DFT results

Ti2NiAl3 (P63/mmc) by r²SCAN => current spin polarization (I_maj − I_min)/(I_maj + I_min) -18 %, min. plasma freq. over all directions 2.11 eV, largest principal value of the plasma frequency tensor 3.07 eV, ρλ 22.3 10⁻¹⁶ Ω m², ρ0λ along the optimal transport axis 15.9 10⁻¹⁶ Ω m², resistivity–mean free path product along the least favorable axis 27.8 10⁻¹⁶ Ω m²
YIrSi (P213) by r²SCAN => current spin polarization (I_maj − I_min)/(I_maj + I_min) 0.00 %, min. plasma freq. over all directions 2.81 eV, largest principal value of the plasma frequency tensor 2.81 eV, ρλ 31.9 10⁻¹⁶ Ω m², ρ0λ along the optimal transport axis 31.9 10⁻¹⁶ Ω m², resistivity–mean free path product along the least favorable axis 31.9 10⁻¹⁶ Ω m²
Al4 Cu15 Ge1 (P4/mmm) by r²SCAN => current spin polarization (I_maj − I_min)/(I_maj + I_min) 0.00 %, min. plasma freq. over all directions 6.90 eV, largest principal value of the plasma frequency tensor 7.76 eV, ρλ 8.8 10⁻¹⁶ Ω m², ρ0λ along the optimal transport axis 8.2 10⁻¹⁶ Ω m², resistivity–mean free path product along the least favorable axis 10.1 10⁻¹⁶ Ω m²
MnAl3 (I4/mmm) by r²SCAN => current spin polarization (I_maj − I_min)/(I_maj + I_min) 0.00 %, min. plasma freq. over all directions 3.40 eV, largest principal value of the plasma frequency tensor 4.26 eV, ρλ 15.5 10⁻¹⁶ Ω m², ρ0λ along the optimal transport axis 13.8 10⁻¹⁶ Ω m², resistivity–mean free path product along the least favorable axis 20.6 10⁻¹⁶ Ω m²
Al3 Cu2 Sr1 (Cmcm) by r²SCAN => current spin polarization (I_maj − I_min)/(I_maj + I_min) 0.00 %, min. plasma freq. over all directions 2.21 eV, largest principal value of the plasma frequency tensor 3.64 eV, ρλ 32.4 10⁻¹⁶ Ω m², ρ0λ along the optimal transport axis 25.2 10⁻¹⁶ Ω m², resistivity–mean free path product along the least favorable axis 52.9 10⁻¹⁶ Ω m²
Fe1 Ir8 (I4/mmm) by r²SCAN => current spin polarization (I_maj − I_min)/(I_maj + I_min) -11 %, min. plasma freq. over all directions 5.32 eV, largest principal value of the plasma frequency tensor 5.40 eV, ρλ 8.0 10⁻¹⁶ Ω m², ρ0λ along the optimal transport axis 7.4 10⁻¹⁶ Ω m², resistivity–mean free path product along the least favorable axis 8.3 10⁻¹⁶ Ω m²
Al2 Rh5 Si1 (Pbam) by r²SCAN => current spin polarization (I_maj − I_min)/(I_maj + I_min) 0.00 %, min. plasma freq. over all directions 2.15 eV, largest principal value of the plasma frequency tensor 3.46 eV, ρλ 23.4 10⁻¹⁶ Ω m², ρ0λ along the optimal transport axis 15.0 10⁻¹⁶ Ω m², resistivity–mean free path product along the least favorable axis 33.8 10⁻¹⁶ Ω m²
Al1 Cu2 Ni3 (P4mm) by r²SCAN => current spin polarization (I_maj − I_min)/(I_maj + I_min) 0.00 %, min. plasma freq. over all directions 2.28 eV, largest principal value of the plasma frequency tensor 3.97 eV, ρλ 15.8 10⁻¹⁶ Ω m², ρ0λ along the optimal transport axis 12.3 10⁻¹⁶ Ω m², resistivity–mean free path product along the least favorable axis 35.8 10⁻¹⁶ Ω m²
B2 FeCo (Pm-3m) by r²SCAN => current spin polarization (I_maj − I_min)/(I_maj + I_min) 81 %, min. plasma freq. over all directions 7.20 eV, largest principal value of the plasma frequency tensor 7.20 eV, ρλ 9.6 10⁻¹⁶ Ω m², ρ0λ along the optimal transport axis 9.6 10⁻¹⁶ Ω m², resistivity–mean free path product along the least favorable axis 9.6 10⁻¹⁶ Ω m²
Ni6 Pr3 Si2 (Im3̄m) by r²SCAN => current spin polarization (I_maj − I_min)/(I_maj + I_min) 0.00 %, min. plasma freq. over all directions 1.34 eV, largest principal value of the plasma frequency tensor 1.34 eV, ρλ 56.7 10⁻¹⁶ Ω m², ρ0λ along the optimal transport axis 56.7 10⁻¹⁶ Ω m², resistivity–mean free path product along the least favorable axis 56.7 10⁻¹⁶ Ω m²
Ir7 Mn1 (Fm3̄m) by r²SCAN => current spin polarization (I_maj − I_min)/(I_maj + I_min) 0.00 %
Al5 Mn3 (P4/mmm) by r²SCAN => current spin polarization (I_maj − I_min)/(I_maj + I_min) 0.00 %, min. plasma freq. over all directions 2.50 eV, largest principal value of the plasma frequency tensor 4.00 eV, ρλ 19.8 10⁻¹⁶ Ω m², ρ0λ along the optimal transport axis 16.5 10⁻¹⁶ Ω m², resistivity–mean free path product along the least favorable axis 33.2 10⁻¹⁶ Ω m²